formula & system & theory & remark & minimum S-Hf distance between adsorbate S and surface Hf [angstrom] & shortest hydrogen bond donated by the adsorbate's S-H group, H···O distance [angstrom] & largest change in sulfur-hydrogen bond length on adsorption [angstrom] \\
\hline
EtSH adsorbed on bare monoclinic HfO2(-111) & 0.76 intact molecules per nm² & r2SCAN+rVV10 & at best metastable, as a reacted form is lower in r2SCAN+rVV10 & 2.78 & 1.84 & 0.035 \\